formula & system & method & remark & thermochemical threshold at 0 K [eV] \\
\hline
gas-phase DEA reaction SbI₃ + e⁻ → SbI₂⁻ + I & - & r2SCAN-D4//ωB97X-D3(BJ) & not checked against measurements; a ground state's spin is unsure & -0.15 \\
loss of F⁻ from PFCl on gas-phase electron attachment to leave neutral PCl & - & PBE0-D3(BJ)//ωB97X-D3(BJ) & not checked against measurements & 1.53 \\
the gas-phase dissociative electron attachment e⁻ + Co(tBu-dad) → Co + tBu-dad⁻ & tBu-dad: 1,4-di-tert-butyl-1,4-diazabutadiene & ωB97M-V//ωB97X-D3(BJ) & not checked against measurements; a ground state's spin is unsure & 1.93 \\
the gas-phase dissociative electron attachment e⁻ + HfS2 → HfS + S⁻ & - & r2SCAN-D4//ωB97X-D3(BJ) & not checked against measurements & 2.98 \\